Calculated properties

r²SCAN run on TbNi₂CuSi₆ (No. 129) finished: volumetric mass density = 5.71 g/cm³, formation energy ΔE_cp relative to the most competing phases = 77 meV atom⁻¹, total density of states (TDOS) at E_F = 0.22 per eV per atom
r²SCAN run on LiSr₂PdH₅ (No. 99) finished: volumetric mass density = 4.38 g/cm³, formation energy ΔE_cp relative to the most competing phases = 37 meV atom⁻¹, energy of cohesion = 2.90 eV per atom, total density of states (TDOS) at E_F = 0.07 per eV per atom
r²SCAN run on Ra₂BaI₃F₃ (No. 59) finished: volumetric mass density = 6.17 g/cm³, formation energy ΔE_cp relative to the most competing phases = 2 meV atom⁻¹, energy of cohesion = 4.42 eV per atom
r2SCAN+rVV10 run on BaCuP (No. 187) finished: volumetric mass density = 5.61 g/cm³, formation energy ΔE_cp relative to the most competing phases = -57 meV atom⁻¹, energy of cohesion = 4.20 eV per atom
r²SCAN run on BaGaH₅ (No. 216) finished: volumetric mass density = 4.11 g/cm³, energy of cohesion = 2.69 eV per atom
r²SCAN run on MgIn₂F₄ (No. 139) finished: volumetric mass density = 4.74 g/cm³, formation energy ΔE_cp relative to the most competing phases = 115 meV atom⁻¹, energy of cohesion = 4.03 eV per atom
r²SCAN run on Hf2Cu (I4/mcm) finished: volumetric mass density = 12.68 g/cm³, formation energy ΔE_cp relative to the most competing phases = 65 meV atom⁻¹, energy of cohesion = 5.63 eV per atom, total density of states (TDOS) at E_F = 1.19 per eV per atom
r2SCAN+rVV10 run on Au3TaTe4 (I-42m) finished: volumetric mass density = 8.79 g/cm³, formation energy ΔE_cp relative to the most competing phases = 236 meV atom⁻¹, energy of cohesion = 3.69 eV per atom
r²SCAN run on cadmium orthotellurate (Cd₃TeO₆) (No. 148) finished: volumetric mass density = 6.88 g/cm³, formation energy ΔE_cp relative to the most competing phases = -60 meV atom⁻¹, energy of cohesion = 3.57 eV per atom
r²SCAN run on Rb2Pd3Te4 (Fddd) finished: volumetric mass density = 5.75 g/cm³, formation energy ΔE_cp relative to the most competing phases = -26 meV atom⁻¹, energy of cohesion = 3.28 eV per atom
r²SCAN run on RbIn₄Br₅ (No. 123) finished: volumetric mass density = 4.89 g/cm³, formation energy ΔE_cp relative to the most competing phases = 59 meV atom⁻¹, energy of cohesion = 2.66 eV per atom
r²SCAN run on WReAl (No. 99) finished: volumetric mass density = 14.76 g/cm³, formation energy ΔE_cp relative to the most competing phases = 94 meV atom⁻¹, energy of cohesion = 6.54 eV per atom, total density of states (TDOS) at E_F = 0.25 per eV per atom
r2SCAN+D4 run on molybdenum trioxide (MoO₃) (No. 129) finished: volumetric mass density = 4.24 g/cm³ [measured: MoO3 (Pnma): density = 4.69 g/cm³ (298 K)]
r²SCAN run on ScMgCu₄ (No. 216) finished: volumetric mass density = 6.26 g/cm³, formation energy ΔE_cp relative to the most competing phases = -27 meV atom⁻¹, energy of cohesion = 3.78 eV per atom, total density of states (TDOS) at E_F = 0.45 per eV per atom
r²SCAN run on NaMg₂PdPt₂ (No. 123) finished: volumetric mass density = 9.62 g/cm³, formation energy ΔE_cp relative to the most competing phases = 71 meV atom⁻¹, energy of cohesion = 3.93 eV per atom, total density of states (TDOS) at E_F = 0.25 per eV per atom
r2SCAN+rVV10 run on Y₂CI₂ (No. 166) finished: volumetric mass density = 5.47 g/cm³, formation energy ΔE_cp relative to the most competing phases = -7 meV atom⁻¹, energy of cohesion = 5.07 eV per atom